Computed values

Task: estimate the HSE06 hybrid DFT result for GeSbTe$_3$ [Pc, no. 7].
Answer: net spin moment 0.00 μ_B/atom

Task: estimate the r2SCAN meta-GGA result for Cu3AsS3 [P213].
Answer: modulus of elasticity in shear 15 GPa and Young's modulus E 41 GPa

Task: estimate the r2SCAN meta-GGA result for Li$_5$Si$_3$ [R$\bar{3}$m, no. 166].
Answer: net spin moment 0.00 μ_B/atom

Q: What does r2SCAN meta-GGA give for the (10-13) surface of ScBeSi [P63/mmc]?
A: The E$_{surf}$ is 1.83 J m-2.

Task: estimate the HSE06 hybrid DFT result for Al4GeSiAs4 [P3m1].
Answer: formation energy from the elements -0.47 eV atom⁻¹

Q: What does r2SCAN meta-GGA give for Cu2ZnGeTe4 [I-4]?
A: The modulus of elasticity in shear is 27 GPa and the Young's modulus E is 69 GPa.

Task: estimate the HSEsol result for MgCd$_3$Si$_4$P$_8$ [P$\bar{4}$, no. 81].
Answer: calculated E$_g$ (with SOC) 1.89 eV, volumetric mass density 3.62 g/cm^3 and energy above the convex hull of competing phases -1 meV per atom

Task: estimate the r2SCAN meta-GGA result for Mg$_5$ZrTa$_2$N$_8$ [C2/m, no. 12].
Answer: volume per atom 10.7 Å³ per atom

Task: estimate the derived from displacements and Berry phases for the dielectric response (r²SCAN+U) result for chromium tantalate [P2/c, no. 13].
Answer: lowest polar phonon frequency 192 cm^-1

Task: estimate the optB86b-vdW result for PoSe$_3$ [P$\bar{3}$m1, no. 164].
Answer: net spin moment 0.00 μ_B/atom

Q: What does r2SCAN meta-GGA give for Ti$_6$Fe$_7$ [I4/mmm, no. 139] (remark: the magnetic order is undecided)?
A: The net spin moment is 0.28 μ_B/atom.

Task: estimate the r²SCAN+rVV10 result for LiGaGe$_2$N$_4$ [I$\bar{4}$2m, no. 121].
Answer: modulus of elasticity in shear 104 GPa and Young's modulus E 260 GPa

Task: estimate the r²SCAN+rVV10 result for RhTe$_3$ (10$\bar{1}$) [P2$_1$/c, no. 14].
Answer: E$_{surf}$ 0.58 J m-2

Q: What does r²SCAN+rVV10 give for niobium oxide diiodide [C2, no. 5]?
A: The volume per atom is 27.1 Å³ per atom.

Q: What does DFT (PBEsol) give for Cr6AlSi2B6 [Cmmm]?
A: The volume per atom is 8.9 Å³ per atom.

Q: What does r2SCAN meta-GGA give for BaNb$_3$VO$_6$ [P4mm, no. 99]?
A: The formation energy from the elements is -2.65 eV atom⁻¹.